Compound; Space group; System; Method; Remark; Result
B-Ta2O5; C2/c, monoclinic; Fe_Ta defect; HSE06; further charges may be stable; (1-/1+) thermodynamic transition level below the conduction band edge 3.82 eV
Cs2N2Br; C2/m, monoclinic; -; r²SCAN+rVV10 shifted to the HSE06 gap; -; absorption coefficient at 589 nm from direct transitions 26 per μm